r2SCAN meta-GGA run on WSi2 (I4/mmm), N migration by the interstitial mechanism, at the highest saddle for diffusion within the (001) plane, N next to 2 Si and 2 W finished: vibrational quantum of N for the lower of two modes orthogonal to the reaction coordinate (rigid host) = 86 meV, higher vibrational energy ħω of N perpendicular to the migration path (host atoms fixed) = 102 meV
r2SCAN+rVV10 run on reconstructed hydroxylated (0001) surface of hexagonal La₂O₃, carrying OH groups, following adsorption of 5.0 HF per nm², simulation cell with a 1.20 nm² cross-section parallel to the surface (remark: a rebuilt layer, which a real surface needn't reach; from a provisional projection) finished: initial-state average ICOHP of the back bonds to O left unbroken, for surface La that gains 1 added H neighbors = -3.32 eV, back-bond strength as mean ICOHP after modification, intact La–O bonds of surface La bonded to 1 added H = -3.00 eV
PBEsol on r2SCAN+rVV10 geometries run on isolated slab with 6 metal-atom layers built from bulk P21/c Hf₀.₅Zr₀.₅O₂ in the (111) orientation, Hf and Zr in alternate planes, bare, doped with 1 Ti for Hf per 49 Å² cell, dopants in the outermost cation layer (remark: the same calculation in r2SCAN+rVV10 missed its lab check) finished: segregation energy relative to the slab center (negative = favorable) = -0.388 eV per Ti
G0W0@ωB97X-D3(BJ)//ωB97X-D3(BJ) run on gaseous TeBr, name: tellurium monobromide (remark: not checked against measurements) finished: electron binding energy of occupied level 7, numbered downward from the highest with degenerate levels taken together = 12.6 eV, electron binding energy of occupied level 8, numbered downward from the highest with degenerate levels taken together = 18.8 eV, electron binding energy of occupied level 9, numbered downward from the highest with degenerate levels taken together = 19.7 eV, electron binding energy of occupied level 10, numbered downward from the highest with degenerate levels taken together = 24.7 eV
HSE06 on r2SCAN geometries run on amorphous gallium-zinc oxide (1:1 Ga:Zn), O atom (bonded to 1 Ga and 3 Zn at 1.84 to 2.10 Å), pristine, quenched model 8 (remark: such values missed their lab check; a learned potential made the glass) finished: ¹⁷O quadrupolar coupling constant C_Q = -3.24 MHz
r2SCAN meta-GGA run on anatase TiO₂ (I41/amd) with F at 0.781% of the O positions and a dopant density of 4.6 × 10²⁰ /cm³, periodic dopants in charge state q = 0, undoped lattice parameters from r2SCAN (remark: not checked against measurements) finished: average linear lattice expansion if the cell were free to relax = 0.025 %, relative change in lattice parameter c on relaxing the cell = -0.169 %, eigenstrain perpendicular to the c axis = 0.122 %, relative change in lattice parameter per unit dopant concentration = 0.54 Å^3, calculated band gap change due to dopant-induced lattice strain alone = -0.013 eV
rev-vdW-DF2//r2SCAN+rVV10 run on fluorinated monoclinic HfO₂(1̄11) (restructured, F-bearing) after a surface uptake of 3.1 HF nm⁻², reaction HF(g) → HF(surface, split or whole), simulation cell with a 1.31 nm² cross-section parallel to the surface (remark: not checked against measurements; a rebuilt layer, which a real surface needn't reach) finished: average reaction energy from zero to this coverage = -1.22 eV, average reaction energy from 1.5 per nm² to this coverage = -1.23 eV
PBEsol ΔSCF on r2SCAN+rVV10 geometries run on α-cristobalite SiO₂(101) slab with single (Q3) silanols at a coverage of 4.9 nm⁻², C atom (in a molecule with no bond to the surface; bonded to H and 2 C; one of 5 alike) of intact adsorbed PhSH, 0.61 nm⁻² coverage (remark: not checked against measurements) finished: core-level C 1s binding-energy shift (relative to C bonded to H and 2 C in gaseous PhSH, a mean over 5 such atoms) = -0.13 eV
B2GP-PLYP-D3(BJ)//ωB97X-D3(BJ) run on gaseous CoCp(C2Me2), name: (2-butyne)(cyclopentadienyl)cobalt (remark: the singlet is spin-contaminated, so the true gap may differ much; a ground state's spin is unsure; spin-contaminated) finished: E(singlet) − E(triplet) = -0.30 eV
r2SCAN meta-GGA run on β-Ga2O3 (C2/m), Fe on Ga's site next to Ge on Ga's site, in its lowest form at each charge (remark: the pair may not be bound; not checked against measurements) finished: transition level ε(2+/+) measured from the VBM = 0.22 eV, dε(+2/+1)/dP, referenced to the VBM = 16 meV/GPa, ∂(E_CBM − ε(+2/+1))/∂P = 29 meV/GPa
optB86b-vdW on r2SCAN geometries run on ScAl (Pm-3m), Sn migration by the vacancy mechanism, on Al's site, paired with a vacancy of Al (remark: the same calculation in r2SCAN missed its lab check; the whole cell distorts, so it may depend on the cell's size; an upper bound) finished: extrinsic diffusion activation energy (fixed vacancy concentration) = 2.28 eV
DFT (PBEsol) run on N diffusion along the Ir(111)/Al-terminated α-Al₂O₃(0001) coincidence interface, 3:1 heterointerface supercell, azimuthal angle 30°, misfit strain of -1.1% and -1.1% accommodated in Al₂O₃ (remark: the same calculation in r2SCAN missed its lab check; an idealized interface; the cell's two interfaces act on each other across the thin layer) finished: diffusion barrier of interstitial N along [1̄01] = 1.19 eV, diffusion barrier of interstitial N along [12̄1] = 1.19 eV
optB88-vdW//rev-vdW-DF2 run on CHCOH adsorbed on Al/Ru-terminated RuAl(110) (remark: the same calculation in rev-vdW-DF2 missed its lab check on binding energies) finished: adsorption Gibbs free energy ΔG_ads(T, p) at T = 200 °C and p = 10 Pa, harmonic approximation = -1.91 eV, adsorption Gibbs free energy ΔG_ads(T, p) at T = 300 °C and p = 10 Pa, harmonic approximation = -1.63 eV, adsorption Gibbs free energy ΔG_ads(T, p) at T = 400 °C and p = 10 Pa, harmonic approximation = -1.35 eV
HSE06 hybrid DFT run on a-HfO₂/a-InGaZn₄O₇ stack, O atom (bonded to 1 Ga at 1.96 Å and 3 Zn at 1.98 to 2.15 Å; 2.4 Å from the defect's centre; 4.3 Å into the amorphous InGaZn4O7 from the interface) at an O vacancy (charge 0; 2.0 Å into the amorphous InGaZn4O7 from the interface) in a stack (remark: one small model of the interface; includes a wider rearrangement of the stack; atoms move off their sites) finished: oxygen partial atomic charge (IAO scheme, ground state) = -1.17 e
one-shot HSE06 on r2SCAN+rVV10 orbitals and geometries run on antipolar o-ZrO₂ (001) film (Pbca, freestanding, 6 cation layers thick), indexed in a 10.1 × 5.3 × 5.1 Å basis, double-sided replacement of oxygen with NH, 2 per side per 53 Å² cell (remark: not checked against measurements) finished: γ_surf (mean of both faces, relative to the crystal and free NH3 and H2O at 0 K) = 2.3 J m-2, energy with respect to the bulk monoclinic (P21/c) phase and isolated NH₃ and H₂O molecules at 0 K = 689.7 meV per cation, ΔE_bulk of the parent phase relative to the m-phase (P21/c) = 54.5 meV per cation
PBEsol on r2SCAN geometries run on Sb atom dissolved interstitially in amorphous Ru₇₀Ta₃₀, relaxation started from the biggest holes in the network, averaged over sites (remark: not checked against measurements; a learned potential made the glass; other atoms move most in some hops) finished: solution energy at the easiest hop's saddle against bulk Sb = 1.92 eV
rev-vdW-DF2 run on the transition state for diffusion of O into the Si-terminated hexagonal MoSi2(10-11) surface, the most weakly bound atom of an adsorbed layer of 5.6 O atoms/nm² (4 per cell), with the others left on the surface, between its most stable site on the surface and that up to 2.15 Å deep (remark: the saddle leads to a state with a displaced host atom) finished: perpendicular height of oxygen measured from the outermost atoms of the clean surface = -1.16 Å, shortest O–Si distance = 1.79 Å, shortest O–Mo distance = 2.19 Å, distance between O and its nearest O neighbour in the adsorbed layer = 2.63 Å, partial charge on O from Bader analysis = -1.53 e
HSE06 hybrid DFT run on wurtzite ZnO (P63mc), Re on Zn's site, charge +3, spin 1, about C3v symmetry, nucleus: Zn with 4 O at 1.95 to 2.09 Å, 3.46 Å from the atom with the most spin, mean of 3 alike finished: ⁶⁷Zn electric quadrupole coupling e²qQ/h = 16.9 MHz, asymmetry parameter η = 0.17, atomic spin population (Voronoi partitioning) = 0.006 electrons, net s-electron spin within the atom's projector augmented-wave sphere = 0.002 electrons, l = 1 component of the spin population in the atom's PAW sphere = 0.002 electrons, d contribution to the site's PAW-sphere spin magnetisation = 0.002 electrons
r2SCAN meta-GGA run on diffusion of the interstitial H along the coincidence interface of Al-terminated θ-CuAl2(001) with N-terminated WC-type TaN(0001), matched at 3:15 surface cells, rotated by 15°, TaN strained by 0.1% and -3.7% (remark: this method missed its lab check; an idealized interface) finished: energy barrier to migration along [010] = 0.89 eV, energy barrier to migration along [1̄00] = 0.89 eV, lowest-direction migration energy relative to bulk = 0.79 eV, migration barrier in the easiest direction minus the bulk's, plus the segregation energy = 0.25 eV
r2SCAN+rVV10 run on (110) face of zinc-blende ZnS covered with one H₂S per outermost zinc atom, with one in three molecules dissociated into SH and H, loss peak (mostly the S-H stretch of weakly hydrogen-bonded SH2 bonded to Zn) in the infrared difference spectrum (after less before, reacting groups only, field normal to the surface, 20 cm-1 line width) of the step S-H* + HfCl4 → S-HfCl3* + HCl, cell covering 1.2 square nanometres (remark: not checked against measurements; the product may have lower forms) finished: lost infrared intensity, normalised to one cell and quoted for a single line of matching height = 21 km/mol
transition-state theory on r2SCAN+rVV10 run on isolated Nb adatom on Al(111) at an A step (square microfacet) (remark: this method missed its lab check on barriers; the adatom is metastable, as it's lower once it enters or rearranges the surface; functionals disagree on its spin; the prefactor is assumed, and may be tenfold off; only a scale, as the barrier is under 3 kT) finished: kex,down per path (T = 25 °C) = 1.4e+12 s⁻¹, kex,down per path (T = 100 °C) = 1.5e+12 s⁻¹, kex,down per path (T = 250 °C) = 1.7e+12 s⁻¹, kex,down per path (T = 400 °C) = 1.9e+12 s⁻¹
a collision-limit estimate on ωB97M(2)//PBE0-D3(BJ) run on gas-phase reaction HfCpMe3 → HfCpMe2 + Me (remark: not checked against measurements) finished: log₁₀ of the upper-bound high-pressure-limit rate coefficient in s⁻¹ at 200 °C = -18.5, log₁₀ of the upper-bound high-pressure-limit rate coefficient in s⁻¹ at 300 °C = -12.2, log₁₀ of the upper-bound high-pressure-limit rate coefficient in s⁻¹ at 400 °C = -7.8
r2SCAN with a full core hole run on amorphous indium-gallium oxide (1:2 In:Ga), O atom (neighbours Ga at 1.86 Å (which has 4 O), Ga at 1.87 Å (5 O), Ga at 1.91 Å (4 O); 3.06 Å from the defect) at an O vacancy (charge +2; the missing O was bonded to 2 Ga; nearest metals Ga at 1.9 Å, Ga at 2.7 Å, Ga at 2.8 Å, In at 2.8 Å and Ga at 3.1 Å), 1 eV smearing, energy calibration from the experimental ZnO peak position (remark: not checked against measurements; a learned potential made the glass) finished: O K-edge absorption intensity at the top of peak 1 of 2 (as a cross section) = 1.26 Mb, O K-edge absorption cross section at the 2nd of 2 peaks = 0.87 Mb
transition-state theory with Eckart tunneling on ωB97M-V//ωB97X-D3(BJ) run on Ga(CH₃)(NH₂)₂ + NH₃ → Ga(NH₂)₃ + CH₄ (gas-phase protonolysis) (remark: this method missed its lab check on rates) finished: decadic logarithm of the fraction of reactive collisions in the infinite-pressure limit at 100 °C = -19.3, decadic logarithm of the fraction of reactive collisions in the infinite-pressure limit at 200 °C = -16.3, decadic logarithm of the fraction of reactive collisions in the infinite-pressure limit at 300 °C = -14.3, decadic logarithm of the fraction of reactive collisions in the infinite-pressure limit at 400 °C = -12.8